{"formula": "Ba3La3MgSe8", "sg": "R-3m", "xc": "r²SCAN+rVV10", "average volume of barium atoms by Bader partitioning [Å³]": 28.4, "average volume of lanthanum atoms by Bader partitioning [Å³]": 22.8, "average volume of magnesium atoms by Bader partitioning [Å³]": 6.8, "average volume of selenium atoms by Bader partitioning [Å³]": 40.2}
{"formula": "cesium metaphosphate", "sg": "Pnma", "xc": "r²SCAN", "average volume of cesium atoms by Bader partitioning [Å³]": 38.2, "average volume of phosphorus atoms by Bader partitioning [Å³]": 3.0, "average volume of oxygen atoms by Bader partitioning [Å³]": 18.3}
{"formula": "C₂H₇N₄O₅PZn", "sg": "P2₁/c", "xc": "r²SCAN+rVV10", "average volume of zinc atoms by Bader partitioning [Å³]": 10.4, "average volume of carbon atoms by Bader partitioning [Å³]": 3.9, "average volume of phosphorus atoms by Bader partitioning [Å³]": 2.8, "average volume of oxygen atoms by Bader partitioning [Å³]": 15.5, "average volume of nitrogen atoms by Bader partitioning [Å³]": 14.6, "average volume of hydrogen atoms by Bader partitioning [Å³]": 2.5}
{"formula": "MnNiSi2", "sg": "Cm", "xc": "r²SCAN", "average volume of manganese atoms by Bader partitioning [Å³]": 10.6, "average volume of nickel atoms by Bader partitioning [Å³]": 11.3, "average volume of silicon atoms by Bader partitioning [Å³]": 11.2}
{"formula": "In5 Ti4 V2", "sg": "P2/m", "xc": "r²SCAN", "average volume of titanium atoms by Bader partitioning [Å³]": 13.0, "average volume of vanadium atoms by Bader partitioning [Å³]": 16.1, "average volume of indium atoms by Bader partitioning [Å³]": 24.6}
{"formula": "Sr2AgGa3", "sg": "Fmmm", "xc": "r²SCAN", "average volume of strontium atoms by Bader partitioning [Å³]": 20.3, "average volume of silver atoms by Bader partitioning [Å³]": 29.5, "average volume of gallium atoms by Bader partitioning [Å³]": 28.0}
{"formula": "BaAgZn", "sg": "P63/mmc", "xc": "r²SCAN", "average volume of barium atoms by Bader partitioning [Å³]": 29.6, "average volume of silver atoms by Bader partitioning [Å³]": 31.6, "average volume of zinc atoms by Bader partitioning [Å³]": 25.6}
{"formula": "Cd1 Hg2 Mn1 O6", "sg": "P1̄", "xc": "r²SCAN+U", "average volume of mercury atoms by Bader partitioning [Å³]": 21.6, "average volume of cadmium atoms by Bader partitioning [Å³]": 14.4, "average volume of manganese atoms by Bader partitioning [Å³]": 7.4, "average volume of oxygen atoms by Bader partitioning [Å³]": 14.5}